r2SCAN meta-GGA gives a Zn atom (bonded to 4 O; 4.00 Å from the defect) at an O vacancy holding one H (charge -1; as H on metal; the missing O was bonded to 1 In, 1 Ga and 2 Zn; nearest metals Ga at 1.7 Å, Zn at 2.0 Å, Zn at 2.4 Å, In at 3.1 Å and Ga at 3.2 Å) in amorphous InGaZnO4 (remark: such values missed their lab check; a learned potential made the glass; it may ionize in a larger cell; metals trap two of the electrons, and in HSE06 such forms are almost never as stable as charge +1; the sign means little, as η is near 1) a nuclear quadrupole coupling constant C_Q of ⁶⁷Zn of 19.0 MHz and a η (EFG) of 0.92.